Simulation summary

compound  space group  system  method  result
β-Mn-type Mo3Al2C  -  O_{C}, 1 in 4  r2SCAN  N(E) within ~0.4 eV of EF 0.647 states/eV per atom
PtNi6Sn  P-6m2, hexagonal  neutral V_{Ni} (site 1 of 2), 24-atom cell  r2SCAN+rVV10  N(E) within ~0.4 eV of EF 1.063 states/eV per atom; spin polarisation near the Fermi level -55.85 %; total magnetic moment per cell 9.912 Bohr magnetons; largest atomic spin magnetic moment 0.633 Bohr magnetons
Ta2WTeS5  Cm, monoclinic  -  SG4  N(E) within ~0.4 eV of EF 0.272 states/eV per atom
Y3ZnGa2  P-3m1  neutral Y vacancy (next to 7 Ga and 1 Zn), 36-atom cell  HSE06  N(E) within ~0.4 eV of EF 0.472 states/eV per atom
HfZrAuAg  P4mm, tetragonal  neutral Zr_{Hf}, 32-atom cell  r2SCAN+SOC  N(E) within ~0.4 eV of EF 0.497 states/eV per atom
Co3Ni5  Cmmm, orthorhombic  -  r2SCAN+rVV10  N(E) within ~0.4 eV of EF 0.910 states/eV per atom; spin polarisation near the Fermi level -70.13 %; largest atomic spin magnetic moment 2.014 Bohr magnetons
Nb3WMn8  P3m1, trigonal  neutral V_{Mn} (site 3 of 4), 36-atom cell  r2SCAN  N(E) within ~0.4 eV of EF 1.286 states/eV per atom
HfZr3Bi4  Pmmn, orthorhombic  -  optB88-vdW  N(E) within ~0.4 eV of EF 0.596 states/eV per atom